HSE06+D3(BJ) gives monoclinic InSiS$_{3}$ (C2/m) an average electron effective mass of 0.54 m₀.

DFT (r2SCAN) gives orthorhombic HgZn$_{3}$S$_{2}$Se$_{2}$ (Cmm2) an average electron effective mass of 0.12 m₀.

DFT (r2SCAN) predicts that monoclinic Cu$_{2}$MgSiSe$_{2}$Te$_{2}$ (C2) has an average electron effective mass of 0.16 m₀.

r²SCAN+D3(BJ) predicts that monoclinic ScBiAs$_{2}$Se$_{4}$Te$_{2}$ (Cm) has an average electron effective mass of 0.22 m₀.

hybrid DFT (HSE06) predicts that tetragonal BeMgSn$_{2}$P$_{4}$ (I-42m) has an average electron effective mass of 0.17 m₀.

DFT (r2SCAN) predicts that tetragonal ScAgS$_{2}$ (P-42$_{1}$m) (remark: doubtful) has an average electron effective mass of 2.02 m₀.

DFT (PBEsol) predicts that monoclinic NaC$_{2}$Se$_{2}$ (C2/m) (remark: doubtful) has an average electron effective mass of 1.58 m₀.

rVV10 gives triclinic Nb$_{2}$O$_{2}$IBr$_{3}$ (P1) an average electron effective mass of 0.89 m₀.